{"formula": "bare (0001) face of ruthenium", "case": "full inhibitor layer of benzaldehyde (bound by benzaldehyde → C7H5O* + ½ H2), surface cell area 1.57 nm², 2.5 molecules nm⁻²", "xc": "r2SCAN+rVV10", "widest pinhole diameter upon removal of the most weakly adsorbed molecule [angstrom]": 3.3, "van der Waals footprint of the molecules as a fraction of the surface area": 0.90, "largest pinhole diameter [angstrom]": 1.6, "mean z_top of the molecules above the surface [angstrom]": 3.6}
{"formula": "amorphous MoO3 with 4.1 OH per nm² (a model of molybdenum's native oxide)", "case": "full inhibitor layer of acetic acid (bound by AcOH + OH* → C2H3O2* + H2O), 1.46 nm² cell, 4.1 molecules per nm²", "xc": "r2SCAN+rVV10", "remark": "one patch of a glass that a learned potential made; the full layer is unfavourable at 200 °C and 100 Pa", "widest pinhole diameter upon removal of the most weakly adsorbed molecule [angstrom]": 3.4, "van der Waals footprint of the molecules as a fraction of the surface area": 0.68, "largest pinhole diameter [angstrom]": 3.6, "mean z_top of the molecules above the surface [angstrom]": 1.6}
{"formula": "TiN(111) ending in a complete oxygen layer at the would-be nitrogen sites, with every third O atom bonded to H", "case": "full inhibitor layer of butylphosphonic acid (bound by BuPO3H2 → BuPO3H2*), surface cell area 1.62 nm², 4.9 molecules nm⁻²", "xc": "r2SCAN+rVV10", "widest pinhole diameter upon removal of the most weakly adsorbed molecule [angstrom]": 1.3}
{"formula": "amorphous SiO2 with 4.1 OH per nm²", "case": "full inhibitor layer of acetic acid (bound by AcOH + OH* → C2H3O2* + H2O), 1.45 nm² cell, 3.4 molecules per nm²", "xc": "r2SCAN+rVV10", "remark": "one patch of a glass that a learned potential made; the slab has a lower form", "widest pinhole diameter upon removal of the most weakly adsorbed molecule [angstrom]": 7.0, "van der Waals footprint of the molecules as a fraction of the surface area": 0.60, "largest pinhole diameter [angstrom]": 4.5, "mean z_top of the molecules above the surface [angstrom]": 2.2}
{"formula": "bare C54-phase TiSi2(001)", "case": "full inhibitor layer of butanethiol (bound by BuSH → C4H9S* + H*), surface cell area 1.57 nm², 5.1 molecules nm⁻²", "xc": "r2SCAN+rVV10", "remark": "the slab has a lower form", "widest pinhole diameter upon removal of the most weakly adsorbed molecule [angstrom]": 1.0, "van der Waals footprint of the molecules as a fraction of the surface area": 0.99, "largest pinhole diameter [angstrom]": 0.7, "mean z_top of the molecules above the surface [angstrom]": 7.5}
{"formula": "bare (110) face of molybdenum", "case": "full inhibitor layer of benzoic acid (bound by PhCOOH → C7H5O2* + ½ H2), surface cell area 1.54 nm², 2.0 molecules nm⁻²", "xc": "r2SCAN+rVV10", "widest pinhole diameter upon removal of the most weakly adsorbed molecule [angstrom]": 7.2, "van der Waals footprint of the molecules as a fraction of the surface area": 0.86, "largest pinhole diameter [angstrom]": 2.1, "mean z_top of the molecules above the surface [angstrom]": 2.8}
{"formula": "amorphous HfO2 with 6.7 OH per nm²", "case": "full inhibitor layer of trimethoxy(propyl)silane (bound by Si(nPr)(OMe)3 + H* → SiC5H13O2* + CH4O), 1.19 nm² cell, 2.5 molecules per nm²", "xc": "r2SCAN+rVV10", "remark": "one patch of a glass that a learned potential made", "widest pinhole diameter upon removal of the most weakly adsorbed molecule [angstrom]": 4.1, "van der Waals footprint of the molecules as a fraction of the surface area": 0.96, "largest pinhole diameter [angstrom]": 1.4, "mean z_top of the molecules above the surface [angstrom]": 4.5}
{"formula": "hydroxylated monoclinic ZrO2(-111), with 4.5 bridging OH per nm²", "case": "full inhibitor layer of acetic acid (bound by AcOH + OH* → C2H3O2* + H2O), 1.33 nm² cell, 4.5 molecules per nm²", "xc": "r2SCAN+rVV10", "widest pinhole diameter upon removal of the most weakly adsorbed molecule [angstrom]": 4.3, "van der Waals footprint of the molecules as a fraction of the surface area": 0.72, "largest pinhole diameter [angstrom]": 3.2, "mean z_top of the molecules above the surface [angstrom]": 3.0}
{"formula": "amorphous Si3N4 with 4.3 NH2 and 4.3 NH per nm²", "case": "full inhibitor layer of benzenethiol (bound by PhSH + NH2* → C6H5S* + NH3), 1.16 nm² cell, 3.4 molecules per nm²", "xc": "r2SCAN+rVV10", "remark": "one patch of a glass that a learned potential made; the slab has a lower form; this layer may not form", "widest pinhole diameter upon removal of the most weakly adsorbed molecule [angstrom]": 4.0, "van der Waals footprint of the molecules as a fraction of the surface area": 0.96, "largest pinhole diameter [angstrom]": 1.0, "mean z_top of the molecules above the surface [angstrom]": 4.1}
{"formula": "amorphous Al2O3 with 7.2 OH per nm²", "case": "full inhibitor layer of hexamethyldisilazane (bound by SiMe3(NHSiMe3) + H* → SiC3H9* + SiC3H11N), 1.11 nm² cell, 2.7 molecules per nm²", "xc": "r2SCAN+rVV10", "remark": "one patch of a glass that a learned potential made; the slab has a lower form; this layer may not form", "widest pinhole diameter upon removal of the most weakly adsorbed molecule [angstrom]": 4.8, "van der Waals footprint of the molecules as a fraction of the surface area": 0.77, "largest pinhole diameter [angstrom]": 3.3, "mean z_top of the molecules above the surface [angstrom]": 3.6}
{"formula": "bare (110) face of tungsten", "case": "full inhibitor layer of butyl(dimethylamino)dimethylsilane (bound by SiMe2(nBu)(NMe2) → SiC8H20N* + ½ H2), surface cell area 1.48 nm², 2.0 molecules nm⁻²", "xc": "r2SCAN+rVV10", "widest pinhole diameter upon removal of the most weakly adsorbed molecule [angstrom]": 3.5, "van der Waals footprint of the molecules as a fraction of the surface area": 0.92, "largest pinhole diameter [angstrom]": 1.4, "mean z_top of the molecules above the surface [angstrom]": 7.8}
{"formula": "bare (111) face of copper", "case": "full inhibitor layer of butylamine (bound by BuNH2 → C4H10N* + ½ H2), surface cell area 1.48 nm², 6.1 molecules nm⁻²", "xc": "r2SCAN+rVV10", "remark": "the full layer is unfavourable at 200 °C and 100 Pa", "widest pinhole diameter upon removal of the most weakly adsorbed molecule [angstrom]": 3.3, "van der Waals footprint of the molecules as a fraction of the surface area": 0.98, "largest pinhole diameter [angstrom]": 0.4, "mean z_top of the molecules above the surface [angstrom]": 7.5}
{"formula": "Si(100)-2×1 fully covered by H–Si–Si–OH dimers with the same orientation along the row", "case": "full inhibitor layer of butanethiol (bound by BuSH + OH* → C4H9S* + H2O), surface cell area 1.18 nm², 3.4 molecules nm⁻²", "xc": "r2SCAN+rVV10", "remark": "this layer may not form", "widest pinhole diameter upon removal of the most weakly adsorbed molecule [angstrom]": 3.1, "van der Waals footprint of the molecules as a fraction of the surface area": 0.88, "largest pinhole diameter [angstrom]": 2.7, "mean z_top of the molecules above the surface [angstrom]": 4.7}
{"formula": "bare Pt(111)", "case": "full inhibitor layer of ethanol (bound by EtOH → C2H5O* + ½ H2), 1.67 nm² cell, 4.2 molecules per nm²", "xc": "r2SCAN+rVV10", "widest pinhole diameter upon removal of the most weakly adsorbed molecule [angstrom]": 3.1, "van der Waals footprint of the molecules as a fraction of the surface area": 0.84, "largest pinhole diameter [angstrom]": 1.6, "mean z_top of the molecules above the surface [angstrom]": 4.1}
{"formula": "Cu2O(100) with 5.6 bridging OH per nm² (a model of copper's native oxide)", "case": "full inhibitor layer of acetic acid (bound by AcOH + OH* → C2H3O2* + H2O), 1.43 nm² cell, 5.6 molecules per nm²", "xc": "r2SCAN+rVV10", "widest pinhole diameter upon removal of the most weakly adsorbed molecule [angstrom]": 2.9, "van der Waals footprint of the molecules as a fraction of the surface area": 0.91, "largest pinhole diameter [angstrom]": 0.9, "mean z_top of the molecules above the surface [angstrom]": 3.1}
{"formula": "OH-terminated disordered RuO2 layer on Ru(0001) at 3.8 OH/nm², modelling native ruthenium oxide", "case": "full inhibitor layer of bis(dimethylamino)dimethylsilane (bound by SiMe2(NMe2)2 + H* → SiC4H12N* + C2H7N), surface cell area 1.57 nm², 1.9 molecules nm⁻²", "xc": "r2SCAN+rVV10", "remark": "its electronic state is in doubt; one patch of a glass that a learned potential made", "widest pinhole diameter upon removal of the most weakly adsorbed molecule [angstrom]": 7.0, "van der Waals footprint of the molecules as a fraction of the surface area": 0.80, "largest pinhole diameter [angstrom]": 2.9, "mean z_top of the molecules above the surface [angstrom]": 3.3}
{"formula": "amorphous TiO2 surface with an OH density of 4.1 nm⁻²", "case": "full inhibitor layer of acetylacetone (enol) (bound by Hacac + OH* → C5H7O2* + H2O), surface cell area 1.46 nm², 2.0 molecules nm⁻²", "xc": "r2SCAN+rVV10", "remark": "one patch of a glass that a learned potential made; sensitive to the site", "widest pinhole diameter upon removal of the most weakly adsorbed molecule [angstrom]": 6.5, "van der Waals footprint of the molecules as a fraction of the surface area": 0.64, "largest pinhole diameter [angstrom]": 4.3, "mean z_top of the molecules above the surface [angstrom]": 3.3}
{"formula": "Si0.5Ge0.5(100)-(2×1) with the dangling bond of each dimer atom saturated by one H", "case": "full inhibitor layer of (dimethylamino)trimethylsilane (bound by SiMe3(NMe2) + H* → SiC3H9* + C2H7N), surface cell area 1.22 nm², 2.4 molecules nm⁻²", "xc": "r2SCAN+rVV10", "remark": "this layer may not form", "widest pinhole diameter upon removal of the most weakly adsorbed molecule [angstrom]": 4.3, "van der Waals footprint of the molecules as a fraction of the surface area": 0.74, "largest pinhole diameter [angstrom]": 3.9, "mean z_top of the molecules above the surface [angstrom]": 4.4}
{"formula": "hexagonal-phase La2O3(0001) hydroxylated to 10.0 OH groups/nm²", "case": "full inhibitor layer of (dimethylamino)trimethylsilane (bound by SiMe3(NMe2) + H* → SiC3H9* + C2H7N), surface cell area 1.20 nm², 2.5 molecules nm⁻²", "xc": "r2SCAN+rVV10", "remark": "the slab has a lower form; this layer may not form", "widest pinhole diameter upon removal of the most weakly adsorbed molecule [angstrom]": 6.1, "van der Waals footprint of the molecules as a fraction of the surface area": 0.82, "largest pinhole diameter [angstrom]": 1.1, "mean z_top of the molecules above the surface [angstrom]": 3.6}